{"compound": "amorphous HfO2 between W(110) electrodes with 6.2 more O per nm²", "system": "W atom (bonded to 1 H at 1.89 Å, 1 O at 2.33 Å and 6 W at 2.67 to 3.22 Å; bonded to the added H; in the electrode's outer plane) at H on O's site (1.3 Å outside the electrode's outer plane) in a stack", "method": "PBEsol ΔSCF on r2SCAN geometries", "remark": "atoms' shifts narrowly missed their lab check; one small model of the interface; the stack has a lower, rebuilt form", "core-level W 4f binding-energy shift (relative to the same atom without the defect) [eV]": -0.23, "initial-state part of the W 4f shift (relative to the same atom without the defect) [eV]": -0.24, "final-state (screening) part of the W 4f shift (relative to the same atom without the defect) [eV]": 0.01}